Calculated properties

Task: estimate the r2SCAN meta-GGA result for MgZnO2 (Cm).
Answer: unit-cell edge length a 5.633 Å, b-axis lattice constant 9.757 Å and lattice parameter c 5.161 Å

Task: estimate the PBE+D3(BJ) result for the point defect P(S) in ordered W0.5Mo0.5SSe (P-6m2) (1 out of 8).
Answer: unit-cell edge length a 3.223 Å, lattice parameter c 12.25 Å, mean distance between the dopant and its 3 nearest neighbours 2.430 Å and lattice volume change on a per-atom basis -0.898 %

Q: What does rev-vdW-DF2 give for the point defect Ta(W) in ordered W0.5Mo0.5SeTe (P3m1) (+2.25% biaxial strain in the (0001) plane, 1/4 doping)?
A: The unit-cell edge length a is 3.463 Å, the lattice parameter c is 13.33 Å, the mean distance between the dopant and its 6 nearest neighbours is 2.676 Å and the lattice volume change on a per-atom basis is -0.855 %.

Q: What does DFT (PBE) give for the point defect Si(As) (site 3 of 3) in ordered AlAs0.5Sb0.5 (P1) (1 out of 6)?
A: The unit-cell edge length a is 4.202 Å, the b-axis lattice constant is 7.305 Å, the lattice parameter c is 11.24 Å, the mean distance between the dopant and its 4 nearest neighbours is 2.465 Å and the lattice volume change on a per-atom basis is -0.261 %.